Computed values

monoclinic hafnia (P2<sub>1</sub>/c, No. 14), La-Cu pair (La<sub>Hf</sub>–Cu<sub>i</sub>), charge +1, spin 1/2, about C1 symmetry, nucleus: Hf with 7 O at 2.05 to 2.23 Å and 1 Cu at 2.56 Å, 2.56 Å from the atom with the most spin by HSE -> net spin on the atom (in its Voronoi cell) -0.006 electrons, net d spin on the atom (in its PAW sphere) -0.005 electrons
hexagonal lanthana (P-3m1, No. 164), Al-Ge pair (Al<sub>La</sub>–Ge<sub>La</sub>), charge 0, spin 1/2, about C1 symmetry, nucleus: La with 7 O at 2.38 to 2.80 Å, 5.42 Å from the atom with the most spin by PBEsol on HSE06 geometries (remark: this charge is never the stable one) -> net spin on the atom (in its Voronoi cell) 0.004 electrons